DFT results

We ran r²SCAN+rVV10 on the reaction [C2F3O2]* + MoO2Cl2 → Cl* + [C2F3O2]MoO2Cl at a full inhibitor layer of CF3COOH (bound by CF3COOH + OH* → C2O2F3* + H2O; 3.4 per nm²) on amorphous SiO₂ surface with an OH density of 4.1 nm⁻² (cell footprint 1.45 nm²) (remark: one patch of a glass that a learned potential made; the slab has a lower form) and found that its reacting Mo-O distance at the transition state is 2.11 Å, its reacting Cl-Si distance at the transition state is 2.32 Å, its reacting Mo-Cl distance at the transition state is 2.58 Å and its reacting O-Si distance at the transition state is 2.12 Å.